Computed values

r2SCAN predicts that Ir₃Ge₂ (Cmcm, no. 63) has a product of resistivity and electron mean free path along the least favourable axis of 50.7 ×10⁻¹⁶ Ω m².
r2SCAN predicts that Sr2RhIrGa4 (Amm2) has a product of resistivity and electron mean free path along the least favourable axis of 31.8 ×10⁻¹⁶ Ω m².
r2SCAN gives Ca₄N₄Se (Pnma, no. 62) a product of resistivity and electron mean free path along the least favourable axis of 51.7 ×10⁻¹⁶ Ω m².
r2SCAN predicts that MoFePt₂ (I4/mmm, no. 139) has a product of resistivity and electron mean free path along the least favourable axis of 14.5 ×10⁻¹⁶ Ω m² and a degree of transport spin polarisation of -28 %.
r2SCAN predicts that Ti₃MoAs₄ (P3̄m1, no. 164) has a product of resistivity and electron mean free path along the least favourable axis of 56.5 ×10⁻¹⁶ Ω m².
r2SCAN gives CaYCuSi3 (Fmmm) a product of resistivity and electron mean free path along the least favourable axis of 35.8 ×10⁻¹⁶ Ω m².
r2SCAN gives AgAuGa4 (P4/mmm) a product of resistivity and electron mean free path along the least favourable axis of 11.2 ×10⁻¹⁶ Ω m².
r2SCAN predicts that LaScNi₁₀ (Pmmm, no. 47) has a product of resistivity and electron mean free path along the least favourable axis of 15.1 ×10⁻¹⁶ Ω m² and a degree of transport spin polarisation of 9 %.